Pd6Al5 [Immm]; DFT (r2SCAN); plasma frequency 5.65 eV; rms electron group velocity at E<sub>F</sub> 7.45 ×10⁵ m/s; ρλ 12.5 ×10⁻¹⁶ Ω m²; lowest free-carrier plasma energy 5.16 eV; largest principal value of ω<sub>p</sub> 6.27 eV; product of resistivity and electron mean free path along the most favourable axis 10.5 ×10⁻¹⁶ Ω m²
TmFe4Ge2 [P42/mnm]; DFT (r2SCAN); plasma frequency 3.36 eV; rms electron group velocity at E<sub>F</sub> 3.64 ×10⁵ m/s; ρλ 18.9 ×10⁻¹⁶ Ω m²; lowest free-carrier plasma energy 3.11 eV; largest principal value of ω<sub>p</sub> 3.81 eV; product of resistivity and electron mean free path along the most favourable axis 16.1 ×10⁻¹⁶ Ω m²
Zn<sub>2</sub>Ti<sub>3</sub>Hf [P4mm]; DFT (r2SCAN); plasma frequency 3.72 eV; rms electron group velocity at E<sub>F</sub> 3.14 ×10⁵ m/s; ρλ 12.0 ×10⁻¹⁶ Ω m²; lowest free-carrier plasma energy 3.01 eV; largest principal value of ω<sub>p</sub> 4.03 eV; product of resistivity and electron mean free path along the most favourable axis 10.3 ×10⁻¹⁶ Ω m²
Tb2Fe12P7 [Pm]; DFT (r2SCAN); plasma frequency 1.24 eV; rms electron group velocity at E<sub>F</sub> 1.29 ×10⁵ m/s; ρλ 45.7 ×10⁻¹⁶ Ω m²; lowest free-carrier plasma energy 1.02 eV; largest principal value of ω<sub>p</sub> 1.40 eV; product of resistivity and electron mean free path along the most favourable axis 37.2 ×10⁻¹⁶ Ω m²
Mn<sub>3</sub>P [I-4]; DFT (r2SCAN); plasma frequency 1.21 eV; rms electron group velocity at E<sub>F</sub> 1.13 ×10⁵ m/s; ρλ 41.7 ×10⁻¹⁶ Ω m²; lowest free-carrier plasma energy 1.09 eV; largest principal value of ω<sub>p</sub> 1.27 eV; product of resistivity and electron mean free path along the most favourable axis 38.0 ×10⁻¹⁶ Ω m²
La2IrAgC [P4/mmm]; DFT (r2SCAN); plasma frequency 3.98 eV; rms electron group velocity at E<sub>F</sub> 6.20 ×10⁵ m/s; ρλ 19.8 ×10⁻¹⁶ Ω m²; lowest free-carrier plasma energy 3.74 eV; largest principal value of ω<sub>p</sub> 4.44 eV; product of resistivity and electron mean free path along the most favourable axis 17.5 ×10⁻¹⁶ Ω m²
ZrHf<sub>2</sub>MgN [P4/mmm]; DFT (r2SCAN); plasma frequency 3.89 eV; rms electron group velocity at E<sub>F</sub> 4.22 ×10⁵ m/s; ρλ 14.5 ×10⁻¹⁶ Ω m²; lowest free-carrier plasma energy 3.69 eV; largest principal value of ω<sub>p</sub> 4.27 eV; product of resistivity and electron mean free path along the most favourable axis 12.2 ×10⁻¹⁶ Ω m²
Er2Ni2Al [Immm]; DFT (r2SCAN); plasma frequency 4.01 eV; rms electron group velocity at E<sub>F</sub> 4.55 ×10⁵ m/s; ρλ 14.8 ×10⁻¹⁶ Ω m²; lowest free-carrier plasma energy 2.70 eV; largest principal value of ω<sub>p</sub> 5.15 eV; product of resistivity and electron mean free path along the most favourable axis 10.3 ×10⁻¹⁶ Ω m²
Zr2IrCu [P21/m]; DFT (r2SCAN); plasma frequency 2.88 eV; rms electron group velocity at E<sub>F</sub> 3.39 ×10⁵ m/s; ρλ 22.1 ×10⁻¹⁶ Ω m²; lowest free-carrier plasma energy 2.80 eV; largest principal value of ω<sub>p</sub> 2.98 eV; product of resistivity and electron mean free path along the most favourable axis 20.6 ×10⁻¹⁶ Ω m²
Ni<sub>6</sub>Hf<sub>3</sub>P<sub>5</sub> [Pmmn]; DFT (r2SCAN); plasma frequency 2.76 eV; rms electron group velocity at E<sub>F</sub> 3.14 ×10⁵ m/s; ρλ 21.8 ×10⁻¹⁶ Ω m²; lowest free-carrier plasma energy 2.22 eV; largest principal value of ω<sub>p</sub> 3.54 eV; product of resistivity and electron mean free path along the most favourable axis 13.9 ×10⁻¹⁶ Ω m²
In<sub>2</sub>ZnSr<sub>2</sub> [C2/m]; DFT (r2SCAN); plasma frequency 3.19 eV; rms electron group velocity at E<sub>F</sub> 4.17 ×10⁵ m/s; ρλ 21.9 ×10⁻¹⁶ Ω m²; lowest free-carrier plasma energy 2.43 eV; largest principal value of ω<sub>p</sub> 3.94 eV; product of resistivity and electron mean free path along the most favourable axis 14.6 ×10⁻¹⁶ Ω m²
SnRh<sub>2</sub>Ba<sub>2</sub> [C2/c]; DFT (r2SCAN); plasma frequency 2.48 eV; rms electron group velocity at E<sub>F</sub> 3.32 ×10⁵ m/s; ρλ 28.4 ×10⁻¹⁶ Ω m²; lowest free-carrier plasma energy 1.89 eV; largest principal value of ω<sub>p</sub> 3.26 eV; product of resistivity and electron mean free path along the most favourable axis 16.9 ×10⁻¹⁶ Ω m²
YIr2Si4 [Pnma]; DFT (r2SCAN); plasma frequency 3.29 eV; rms electron group velocity at E<sub>F</sub> 6.07 ×10⁵ m/s; ρλ 28.6 ×10⁻¹⁶ Ω m²; lowest free-carrier plasma energy 1.78 eV; largest principal value of ω<sub>p</sub> 4.89 eV; product of resistivity and electron mean free path along the most favourable axis 13.3 ×10⁻¹⁶ Ω m²
AlMnVC [P-3m1]; DFT (r2SCAN); plasma frequency 3.39 eV; rms electron group velocity at E<sub>F</sub> 3.35 ×10⁵ m/s; ρλ 16.1 ×10⁻¹⁶ Ω m²; lowest free-carrier plasma energy 2.04 eV; largest principal value of ω<sub>p</sub> 3.89 eV; product of resistivity and electron mean free path along the most favourable axis 12.6 ×10⁻¹⁶ Ω m²
RhRu<sub>4</sub>Ta<sub>5</sub> [P4/mmm]; DFT (r2SCAN); plasma frequency 5.00 eV; rms electron group velocity at E<sub>F</sub> 4.43 ×10⁵ m/s; ρλ 9.59 ×10⁻¹⁶ Ω m²; lowest free-carrier plasma energy 4.13 eV; largest principal value of ω<sub>p</sub> 5.38 eV; product of resistivity and electron mean free path along the most favourable axis 8.69 ×10⁻¹⁶ Ω m²
ZnCu<sub>8</sub>Sc<sub>3</sub> [R3m]; DFT (r2SCAN); plasma frequency 3.53 eV; rms electron group velocity at E<sub>F</sub> 3.32 ×10⁵ m/s; ρλ 14.4 ×10⁻¹⁶ Ω m²; lowest free-carrier plasma energy 3.39 eV; largest principal value of ω<sub>p</sub> 3.78 eV; product of resistivity and electron mean free path along the most favourable axis 14.4 ×10⁻¹⁶ Ω m²